Simulation summary

Q: What does r2SCAN give for a freestanding 0.61 nm thick membrane with (111) surface orientation, made of CoSi2 (space group Fm-3m) (6 atomic layers, Si termination top and bottom, bulk-truncated d12(Si–Co) = 0.77 Å, ordered H adatoms (8.2 nm⁻²) on the top face only)?
A: The relaxed interlayer spacing (layers 1 and 2 from the top) is 0.448 Å, the relaxed interlayer spacing (layers 2 and 3 from the top) is 0.908 Å and the relaxed interlayer spacing (layers 3 and 4 from the top) is 1.514 Å.

Task: estimate the PBEsol (partly with r2SCAN force constants) + T-matrix and Boltzmann transport result for Sn on Zn's site in zinc-blende ZnSe (space group F-43m) (charge +2, no free-carrier scattering, 1e20 defects/cm³) (remark: the same calculation in r2SCAN missed its lab check on dopants that give free carriers; the defect's scattering is probably a little low; the change in the bonds probably reaches beyond the atoms calculated).
Answer: mean phonon-defect scattering rate from the force-constant change alone (0.5 THz) 0.029 ns⁻¹, mean phonon-defect scattering rate from the force-constant change alone (1 THz) 0.52 ns⁻¹, mean phonon-defect scattering rate from the force-constant change alone (1.5 THz) 9.9 ns⁻¹, mean phonon-defect scattering rate from the force-constant change alone (2 THz) 56 ns⁻¹ and mean phonon-defect scattering rate from the force-constant change alone (3 THz) 15 ns⁻¹

Task: estimate the ωB97X-D3(BJ) result for gaseous Rh(SiH3)(CO)4⁺ (doublet, cation of: tetracarbonyl(silyl)rhodium).
Answer: lowest Hirshfeld spin population on one carbonyl ligand 0.03 and highest Hirshfeld spin population on one carbonyl ligand 0.09

Task: estimate the r2SCAN + a Boltzmann size-effect model result for Li5Ni3N3 (space group P-62m) ((11-20) top surface, current along [0001], single crystal with fully diffuse surfaces) (remark: not checked against measurements; its bulk resistivity comes from a calculation that missed its lab check).
Answer: square-wire resistivity at 295 K (5 nm wide) 2.21 μΩ cm, square-wire resistivity at 295 K (10 nm wide) 1.61 μΩ cm and square-wire resistivity at 295 K (20 nm wide) 1.28 μΩ cm

Task: estimate the r2SCAN-D4//ωB97X-D3(BJ) result for the reaction GeCl2Br2(g) + e⁻ → GeClBr2⁻(g) + Cl(g) (remark: not checked against measurements).
Answer: thermochemical threshold energy at 0 K -0.13 eV

Q: What does RPBE give for Cl at the Rh Σ3 (111)[1-10] symmetric tilt GB (fcc) (Γ = 1/0.75 atoms/nm²) (remark: only its sign in r2SCAN was checked against measurements)?
A: The Rice-Wang change in the work of separation per solute atom (negative if embrittling) (solute at its most stable site on either fracture surface) is -4.64 eV.

Task: estimate the r2SCAN+rVV10 result for a C atom (bonded to 3 H and Si; one of 3 alike) of intact adsorbed SiMe3(OEt) on bare Mo(110) slab (θ = 0.89 nm⁻²).
Answer: bond length C-H 1.09 Å, bond length C-Si 1.87 Å and height above the adsorbate-free surface's top heavy atom 5.2 Å

Task: estimate the ωB97M-V/SMD//B3LYP-D4 result for Ge–Si bond cleavage in Ge(SiH3)2(OH)-SiH3 (a cluster model of SiGe) by F⁻ in aqueous solution (associative attack at 1 molar etchant, with 3 more water molecules included explicitly) (remark: this method missed its lab check; no saddle was found, so a constrained structure stands in for it).
Answer: Gibbs energy of the first transition state relative to the separated reactants (Ge-F forms, 25 °C) 63.9 kJ/mol

Task: estimate the r2SCAN+rVV10 result for AlCl3 adsorbed on AlN(0001), with OH on three in four of the top Al atoms and H2O on the rest (coverage 1.00 per nm², intact) (remark: the slab has an unscreened polarization field; the surface is metastable, as it has a lower form; a bond of the surface opens).
Answer: deformation energy of the surface 2.15 eV, deformation energy of the adsorbate 2.86 eV, interaction energy of the deformed adsorbate and surface -7.95 eV, nonlocal dispersion term of the adsorption energy -0.40 eV, zero-point energy change on adsorption 0.04 eV and highest harmonic wavenumber of the adsorbate 418 cm-1

Q: What does HSE06 give for Pb_Se defect in a free-standing 2H-WSe2 monolayer (remark: such values missed their lab check)?
A: The transition level above valence band (-1/-2) is 2.34 eV, the transition level below conduction band (-1/-2) is -0.27 eV and the transition level relative to the vacuum level (-1/-2) is -3.13 eV.

Q: What does RPBE//r2SCAN+rVV10 give for the reaction Ti(CH3)3* + F* + Al(CH3)3(g) → Ti(CH3)4* + AlF(CH3)2(g) at a top Ti atom (originally bonded to 4 O and 2 F) on fluorinated anatase TiO2(101), with 10.3 F per nm² (A = 1.16 nm² per surface cell) (remark: not checked against measurements; a state may be metastable)?
A: The reaction energy of the ligand's uptake is -0.17 eV.

Q: What does HSE06 on r2SCAN geometries give for an H atom (neighbours Ga at 1.65 Å (which has 3 O), Zn at 1.75 Å (3 O); nearest O at 2.69 and 2.75 Å; H at 2.27 Å) at an O vacancy holding two H (charge +1; as two H on metals; the missing O was bonded to 2 In, 1 Ga and 1 Zn; nearest metals Ga at 1.7 Å, Zn at 2.0 Å, In at 2.6 Å, In at 2.9 Å and Ga at 3.1 Å) in low-density non-crystalline InGaZnO4 (mass density 5.53 g/cm³) (remark: a learned potential made the glass; the structure isn't a minimum in HSE06; this form is never the stable one in HSE06)?
A: The net s spin on the atom (in its PAW sphere) is 0.009 electrons.